DFT results

We ran r2SCAN+rVV10 on dimethylaminosilane (DMAS) adsorbed on a bare Pd(111) slab (coverage 0.95 per nm², reacted: split into SiC2H7N (on Pd) and 2 × H (on Pd), 2 Si-H bonds opened) and found that its ΔEc,nl on adsorption (nonlocal dispersion term) is -0.48 eV. We ran r2SCAN+rVV10 on dimethylaminosilane (DMAS) adsorbed on a bare Ru(0001) slab (coverage 0.99 per nm², reacted: split into SiC2H6N (on Ru) and 3 × H (on Ru), 3 Si-H bonds opened) and found that its ΔEc,nl on adsorption (nonlocal dispersion term) is -0.49 eV. When SOCl2 adsorbed on bare Ir(111) (coverage 0.98 per nm², reacted: split into SO (on Ir) and 2 × Cl (on Ir), 2 S-Cl bonds opened) is calculated with r2SCAN+rVV10, the ΔEc,nl on adsorption (nonlocal dispersion term) is -0.68 eV. When HCl adsorbate on a clean GaN(10-10) substrate (coverage 1.01 per nm², reacted: split into Cl (on Ga) and H (on N), 1 Cl-H bond opened) is calculated with r2SCAN+rVV10, the ΔEc,nl on adsorption (nonlocal dispersion term) is -0.13 eV. When F2 on NH-terminated θ-TaN(0001), a complete NH layer occupying the next N sites (coverage 1.12 per nm², reacted: split into 2 × F (on Ta), 1 F-F bond opened) is calculated with r2SCAN+rVV10 (remark: an idealized termination), the ΔEc,nl on adsorption (nonlocal dispersion term) is 0.10 eV. When F2 adsorbed at the bare (-111) face of monoclinic ZrO2 (coverage 0.75 per nm², reacted: split into 2 × F (on Zr), 1 F-F bond opened) is calculated with r2SCAN+rVV10, the ΔEc,nl on adsorption (nonlocal dispersion term) is -0.22 eV. When CO adsorbate on the clean (110) face of rutile-structured SnO2 (adsorbed without dissociation, 0.78/nm²) is calculated with r2SCAN+rVV10 (remark: electrons probably enter the slab's conduction band, so it's sensitive to the cell and method; a lower structure may have been missed; a bond of the surface opens), the ΔEc,nl on adsorption (nonlocal dispersion term) is -0.12 eV, the change in vibrational zero-point energy (ZPE) due to adsorption is 0.14 eV and the highest normal-mode wavenumber of the adsorbate in the harmonic approximation is 1876 cm^-1.